Task: estimate the r2SCAN+rVV10 result for Fd-3m LaRu2(111) on Pmmn Cu3Ge(100).
Answer: work of separation per unit area 2.49 J m-2, shortest interatomic distance across the interface 2.54 Å and ΔΦ (LaRu₂ relative to Cu₃Ge) -2.13 eV

Q: What does r2SCAN+rVV10 give for hexagonal WN(10-10) grown on orthorhombic YGe(111)?
A: The work of separation per unit area is 1.77 J m-2, the shortest interatomic distance across the interface is 2.34 Å and the ΔΦ (WN relative to YGe) is 1.34 eV.

Q: What does r2SCAN+rVV10 give for Fm-3m Co2FeAl(110) on Fd-3m MgAl2O4(110) (remark: this method failed a lab check: work of separation)?
A: The work of separation per unit area is 1.34 J m-2.

Q: What does r2SCAN+rVV10 give for cubic YPt₂(100) grown on cubic CoS₂(100)?
A: The work of separation per unit area is 2.34 J m-2, the shortest interatomic distance across the interface is 2.28 Å and the ΔΦ (YPt₂ relative to CoS₂) is -1.67 eV.

Q: What does r2SCAN+rVV10 give for tetragonal TeO₂(101) grown on trigonal Se(10-10)?
A: The work of separation per unit area is 0.27 J m-2, the shortest interatomic distance across the interface is 2.89 Å and the interface dipole potential is 0.18 eV.

Task: estimate the r2SCAN+rVV10 result for Pm-3m TlCl(100) on I4mm BaSrTi2O6(110) [perovskite (100)].
Answer: work of separation per unit area 0.67 J m-2, shortest interatomic distance across the interface 2.67 Å and interface dipole potential -0.97 eV

Q: What does r2SCAN+rVV10 give for the Cu(111)/RhSi(110) interface?
A: The interface separation energy is 3.06 J m-2, the adhesion energy W_ad (capped at twice the metal's surface energy) is 3.06 J m-2, the wetting angle is 49 degrees and the interface spacing is 1.65 Å.

Q: What does r2SCAN+rVV10 give for P6/mmm YGa2(11-20) on C2/m Gd3BiO3(20-1) (remark: this method failed a lab check: work of separation)?
A: The work of separation per unit area is 1.70 J m-2.

Q: What does r2SCAN+rVV10 give for tetragonal Cu₂ZnGeTe₄(001) grown on tetragonal Sr₃Ti₂O₇(001)?
A: The work of separation per unit area is 0.88 J m-2, the shortest interatomic distance across the interface is 1.78 Å and the interface dipole potential is 2.63 eV.

Task: estimate the r2SCAN+rVV10 result for orthorhombic Mo₂C(111) grown on tetragonal Ta₂Si(101).
Answer: work of separation per unit area 4.96 J m-2, shortest interatomic distance across the interface 2.25 Å and ΔΦ (Mo₂C relative to Ta₂Si) 0.06 eV

Task: estimate the r2SCAN+rVV10 result for BL NiO₂.
Answer: separation energy per unit area 0.33 J m-2, interfacial shear stiffness 26.4 GPa/nm and vertical distance between the layers' facing surface atoms 2.486 Å

Task: estimate the r2SCAN+rVV10 result for cubic YZn(110) grown on cubic Cr(110).
Answer: work of separation per unit area 3.32 J m-2, shortest interatomic distance across the interface 2.61 Å and ΔΦ (YZn relative to Cr) -1.05 eV